Relaxed structures from a DFT study of one Cd atom on free-standing monolayer 1T-HfSe2 with two Se vacancies, one in each face and as close as they can be

They can include metastable forms and reference structures, such as a clean host or a free molecule. Learned potentials proposed many of the starting structures, and made any amorphous part.

A slab (CdHf16Se30), relaxed in r2SCAN+rVV10:
47
Lattice="15.019 0 0 -7.5095 13.0068 0 0 0 17" pbc="T T F"
Se 4.778 2.76 6.821
Se 12.094 2.775 6.808
Se 2.843 5.949 6.843
Se 10.274 5.934 6.842
Se 8.448 9.089 6.808
Se -0.937 12.498 6.843
Se 0.887 2.65 6.925
Se 8.44 2.71 6.934
Se -0.955 5.97 6.857
Se 6.564 5.958 6.935
Se -2.819 9.197 6.858
Se 0.939 9.216 6.865
Se -4.771 12.453 6.924
Se 4.703 9.277 6.977
Se 2.876 12.445 6.978
Hf 2.984 1.724 8.274
Hf -1.136 2.06 8.417
Hf 0.943 4.944 8.408
Hf -2.879 4.987 8.442
Hf -4.632 8.023 8.441
Hf -0.96 8.119 8.402
Hf 2.756 8.058 8.424
Hf -6.296 10.998 8.415
Hf -2.758 11.355 8.408
Hf 0.845 11.368 8.423
Hf 6.605 1.625 8.521
Hf 10.263 1.657 8.494
Hf 4.708 4.912 8.52
Hf 8.455 4.884 8.543
Hf 6.565 8.064 8.493
Hf 4.397 11.212 8.679
Se 12.396 0.535 9.875
Se 6.66 10.472 9.874
Se 4.618 0.552 9.972
Se 2.786 3.726 9.971
Se 0.921 7.039 10.004
Se -0.954 10.288 10.003
Se 8.461 0.53 10.067
Se 6.562 3.791 10.082
Se 10.344 3.804 10.054
Se -0.92 3.91 10.09
Se -2.776 7.071 10.071
Se 4.687 7.065 10.066
Se 8.464 7.06 10.054
Se -4.586 10.26 10.088
Cd 0.818 0.477 10.192
Se 2.678 10.219 10.165

A slab (CdHf16Se30), relaxed in r2SCAN+rVV10:
47
Lattice="15.019 0 0 -7.5095 13.0068 0 0 0 17" pbc="T T F"
Se 12.089 2.721 6.797
Se 4.773 2.759 6.763
Se -0.991 5.938 6.811
Se 2.814 5.936 6.794
Se 10.258 5.925 6.814
Se 8.399 9.114 6.797
Se -2.864 9.182 6.811
Se 0.907 9.197 6.819
Se -0.963 12.48 6.793
Se 0.867 2.616 6.866
Se 8.429 2.696 6.9
Se 6.546 5.957 6.9
Se 4.674 9.264 6.941
Se 2.847 12.427 6.94
Se -4.809 12.453 6.864
Hf 2.974 1.718 8.197
Hf 0.916 4.904 8.347
Hf -0.985 8.105 8.345
Hf -2.805 11.351 8.346
Hf 13.888 1.922 8.369
Hf 12.121 4.943 8.401
Hf 2.728 8.045 8.382
Hf 10.34 8.029 8.401
Hf 8.61 11.072 8.368
Hf 0.82 11.35 8.383
Hf 6.585 1.608 8.465
Hf 10.245 1.617 8.473
Hf 4.683 4.902 8.466
Hf 8.422 4.865 8.511
Hf 6.521 8.068 8.473
Hf 4.387 11.208 8.652
Se 4.591 0.541 9.915
Se 12.33 0.516 9.891
Se 2.762 3.709 9.915
Se 0.884 7.009 9.945
Se -0.999 10.271 9.945
Se 6.611 10.428 9.888
Se 8.418 0.509 10.027
Se -0.936 3.825 10.015
Se 6.535 3.776 10.037
Se 10.323 3.785 10.015
Se -2.814 7.049 10
Se 4.648 7.04 10.027
Se 8.437 7.052 10.015
Se -4.665 10.287 10.015
Se 2.646 10.202 10.118
Cd 0.896 0.52 10.237

A slab (Hf16Se30), relaxed in r2SCAN+rVV10:
46
Lattice="15.019 0 0 -7.5095 13.0068 0 0 0 17" pbc="T T F"
Se 4.818 2.785 6.81
Se 12.123 2.702 6.902
Se -0.987 5.929 6.901
Se 2.808 5.932 6.873
Se 10.266 5.93 6.898
Se -2.87 9.191 6.901
Se 0.9 9.193 6.895
Se 8.4 9.153 6.903
Se -0.969 12.477 6.873
Se 0.865 2.56 7.003
Se 8.455 2.706 6.975
Se 6.568 5.975 6.975
Se 4.663 9.258 7.023
Se 2.837 12.421 7.022
Se -4.858 12.479 7
Hf 3.059 1.767 8.252
Hf 0.918 4.887 8.436
Hf -0.988 8.103 8.42
Hf -2.819 11.361 8.435
Hf 6.629 1.617 8.538
Hf 13.888 1.894 8.5
Hf 4.713 4.936 8.538
Hf 12.119 4.945 8.499
Hf 2.724 8.037 8.457
Hf 10.341 8.027 8.499
Hf 8.586 11.085 8.499
Hf 0.811 11.352 8.457
Hf 10.265 1.611 8.557
Hf 8.431 4.87 8.579
Hf 6.526 8.088 8.557
Hf 4.374 11.2 8.733
Se 12.304 0.49 9.985
Se 4.599 0.555 9.969
Se 2.778 3.709 9.969
Se 0.872 6.998 10.02
Se -1.014 10.266 10.021
Se 6.575 10.419 9.982
Se 8.411 0.497 10.112
Se -0.955 3.819 10.102
Se 6.537 3.777 10.105
Se 10.311 3.778 10.097
Se -2.822 7.044 10.093
Se 4.635 7.041 10.112
Se 8.425 7.046 10.096
Se -4.68 10.275 10.102
Se 2.624 10.189 10.19
